Simulation summary

We ran DFT-r2SCAN on a nearest-neighbor In_Ge–F_i pair in Ge (germanium) (defect charge 0, lattice constants taken from experiment) (remark: such values missed their lab check; one k-point can split like atoms by about 0.3 eV) and found that its initial-state Ge 2p binding-energy shift from the perfect crystal (one atom 2.5 Å from the defect's centre) is -0.54 eV, its initial-state Ge 2p binding-energy shift from the perfect crystal (one atom 2.8 Å from the defect's centre) is 0.45 eV, its initial-state Ge 2p binding-energy shift from the perfect crystal (mean over 2 atoms 3.0 Å from the defect's centre) is -0.46 eV, its initial-state Ge 2p binding-energy shift from the perfect crystal (mean over 2 atoms 3.7 Å from the defect's centre) is -0.01 eV, its initial-state Ge 2p binding-energy shift from the perfect crystal (mean over 2 atoms 3.9 Å from the defect's centre) is -0.03 eV and its initial-state Ge 2p binding-energy shift from the perfect crystal (one atom 4.0 Å from the defect's centre) is 0.10 eV.